crystal & system & method & remark & result \\
\hline
acac overlayer on the (10$\bar{1}$1) face of ruthenium & 0.93 nm² cell, acac: acetylacetonate & optB88-vdW//rev-vdW-DF2 & not checked against measurements; at best metastable in rev-vdW-DF2; a forced packing, past saturation & integral formation energy per adsorbate at 5.4 nm⁻² coverage, vs. CH$_4$(g), H$_2$O(g) and H$_2$(g) 5.01 eV \\
EtCp-covered Ir(211) & cell cross-section 1.09 nm^2 & r²SCAN+rVV10//rev-vdW-DF2 & not checked against measurements; a forced packing, past saturation & mean reaction energy per adsorbate for forming the adlayer from CH$_4$(g) and H$_2$(g), at 3.7 nm⁻² 5.97 eV \\
Cl adatom layer on the (111) face of platinum & cell cross-section 1.29 nm^2 & optB88-vdW//rev-vdW-DF2 & - & adsorbate formation energy averaged over the layer, 0.8 nm⁻², with the chemical potential set by Cl$_2$(g) -1.43 eV; adsorbate formation energy averaged over the layer, 3.1 nm⁻², with the chemical potential set by Cl$_2$(g) -1.34 eV; adsorbate formation energy averaged over the layer, 4.7 nm⁻², with the chemical potential set by Cl$_2$(g) -1.33 eV; adsorbate formation energy averaged over the layer, 6.2 nm⁻², with the chemical potential set by Cl$_2$(g) -1.30 eV; adsorbate formation energy averaged over the layer, 7.8 nm⁻², with the chemical potential set by Cl$_2$(g) -1.22 eV; adsorbate formation energy averaged over the layer, 9.3 nm⁻², with the chemical potential set by Cl$_2$(g) -1.13 eV \\
SiH$_3$ adlayer on the Si-terminated C49-TiSi$_2$(021) surface (a < c < b) & cell cross-section 1.36 nm^2 & r²SCAN+rVV10//rev-vdW-DF2 & not checked against measurements; the surface itself rearranges & mean reaction energy per adsorbate for forming the adlayer from SiH$_4$(g) and H$_2$(g), at 8.1 nm⁻² -0.39 eV \\
Cl adatom layer on the (321) face of molybdenum & cell cross-section 1.11 nm^2 & rev-vdW-DF2 & the surface itself rearranges; a forced packing, past saturation & adsorbate formation energy averaged over the layer, 14.4 nm⁻², with the chemical potential set by Cl$_2$(g) -2.02 eV \\
atomic hydrogen adsorbed as a layer on Si-terminated tetragonal MoSi$_2$(112) & cell cross-section 1.24 nm^2 & r²SCAN+rVV10//rev-vdW-DF2 & not checked against measurements; the surface itself rearranges; at best metastable in rev-vdW-DF2; may be far too high, as forms that rebuild the surface were set aside & adsorbate formation energy averaged over the layer, 23.4 nm⁻², with the chemical potential set by H$_2$(g) -0.02 eV \\
Si-terminated Mo$_3$Si(110) with an adlayer of P atoms & cell cross-section 1.35 nm^2 & RPBE//rev-vdW-DF2 & not checked against measurements & mean reaction energy per adsorbate for forming the adlayer from PH$_3$(g) and H$_2$(g), at 13.3 nm⁻² -0.23 eV; mean reaction energy per adsorbate for forming the adlayer from PH$_3$(g) and H$_2$(g), at 14.8 nm⁻² -0.11 eV \\
Si-terminated MnP-type RhSi(011) with an adlayer of NH$_2$ (axes b < a < c) & cell cross-section 1.58 nm^2 & rev-vdW-DF2 & not checked against measurements; the surface itself rearranges; at best metastable in rev-vdW-DF2; may be far too high, as forms that rebuild the surface were set aside & mean reaction energy per adsorbate for forming the adlayer from NH$_3$(g) and H$_2$(g), at 15.2 nm⁻² 0.05 eV \\
SiH adlayer on the Rh(211) surface & cell cross-section 1.07 nm^2 & RPBE//rev-vdW-DF2 & at best metastable in rev-vdW-DF2 & mean reaction energy per adsorbate for forming the adlayer from SiH$_4$(g) and H$_2$(g), at 16.9 nm⁻² -0.74 eV \\
NH$_2$/RuSi(110), CsCl-type, Ru/Si-terminated surface & cell cross-section 0.97 nm^2 & rev-vdW-DF2 & not checked against measurements & mean reaction energy per adsorbate for forming the adlayer from NH$_3$(g) and H$_2$(g), at 1.0 nm⁻² -0.31 eV; mean reaction energy per adsorbate for forming the adlayer from NH$_3$(g) and H$_2$(g), at 4.1 nm⁻² -0.25 eV; mean reaction energy per adsorbate for forming the adlayer from NH$_3$(g) and H$_2$(g), at 6.2 nm⁻² -0.17 eV; mean reaction energy per adsorbate for forming the adlayer from NH$_3$(g) and H$_2$(g), at 8.2 nm⁻² -0.14 eV; mean reaction energy per adsorbate for forming the adlayer from NH$_3$(g) and H$_2$(g), at 10.3 nm⁻² -0.07 eV; mean reaction energy per adsorbate for forming the adlayer from NH$_3$(g) and H$_2$(g), at 12.3 nm⁻² 0.01 eV \\
adsorbed CH$_2$CHCH$_2$ on the Ni-terminated (100) surface of δ-Ni$_2$Si (axis setting b < a < c) & cell cross-section 1.05 nm^2 & r²SCAN+rVV10//rev-vdW-DF2 & not checked against measurements; a forced packing, past saturation & mean reaction energy per adsorbate for forming the adlayer from CH$_4$(g) and H$_2$(g), at 7.6 nm⁻² 3.59 eV \\
CHC adlayer on the Si-terminated NiSi$_2$(111) surface & cell cross-section 1.15 nm^2 & r²SCAN+rVV10//rev-vdW-DF2 & not checked against measurements; the surface itself rearranges; lies above a mixture of thinner and denser layers in rev-vdW-DF2 & mean reaction energy per adsorbate for forming the adlayer from CH$_4$(g) and H$_2$(g), at 2.6 nm⁻² 3.89 eV; mean reaction energy per adsorbate for forming the adlayer from CH$_4$(g) and H$_2$(g), at 3.5 nm⁻² 3.89 eV; mean reaction energy per adsorbate for forming the adlayer from CH$_4$(g) and H$_2$(g), at 9.5 nm⁻² 4.10 eV \\